Task: estimate the r²SCAN result for SrReO2N [Pmma].
Answer: strontium electric field gradient (V_zz) -1.31 ×10²¹ V/m², electric field gradient asymmetry η at the strontium nucleus 0.66, magnitude of the Sr quadrupole coupling constant 9.64 MHz, highest Sr NQR frequency 1.55 MHz, rhenium electric field gradient (V_zz) 14.0 ×10²¹ V/m² and electric field gradient asymmetry η at the rhenium nucleus 0.39

Q: What does r²SCAN give for Mg15In4Al [P4/mmm]?
A: The n(In 5s) per atom summed over filled states is 1.7, the band center ε_5s − E_F of occupied In states is -5.60 eV, the n(In 5p) per atom summed over filled states is 3.5, the band center ε_5p − E_F of occupied In states is -2.49 eV, the n(Al 3p) per atom summed over filled states is 3.5 and the band center ε_3p − E_F of occupied Al states is -2.41 eV.

Q: What does r²SCAN give for La3Zn3Si [Imm2]?
A: The logarithmic volume derivative of the magnetic moment is 0.63 and the modulus of hydrostatic compression is 53.3 GPa.

Task: estimate the r²SCAN result for HfV4Mo5 [P4/mmm].
Answer: hafnium 5d density of states at the Fermi energy per eV per hafnium atom 0.72, vanadium 3d density of states at the Fermi energy per eV per vanadium atom 0.76 and molybdenum 4d density of states at the Fermi energy per eV per molybdenum atom 0.71

Task: estimate the r²SCAN result for Mg2Pd2Zn15 [R-3m].
Answer: Drude plasma energy ħΩ_p 4.63 eV, root-mean-square Fermi velocity 7.58 ×10⁵ m/s, ρ_0λ product 18.7 ×10⁻¹⁶ Ω m², plasma frequency along the direction where it is lowest 4.58 eV, maximum plasma frequency 4.72 eV and resistivity scaling figure of merit ρλ for the best axis 18.6 ×10⁻¹⁶ Ω m²

Q: What does r²SCAN+U give for K2TlMoF6 [P21/c]?
A: The potassium electric field gradient (V_zz) is 1.60 ×10²¹ V/m², the electric field gradient asymmetry η at the potassium nucleus is 0.99, the magnitude of the K quadrupole coupling constant is 2.33 MHz, the highest K NQR frequency is 1.34 MHz, the thallium electric field gradient (V_zz) is -6.93 ×10²¹ V/m² and the electric field gradient asymmetry η at the thallium nucleus is 0.34.

Q: What does r²SCAN give for Ca2MnIr4Ga3 [P-4m2]?
A: The volume is 18 Å^3/atom.

Task: estimate the r²SCAN result for Co5Ni6Pt [Cmmm].
Answer: μ_0M_s 1.25 T and spin polarisation at the Fermi level -60 %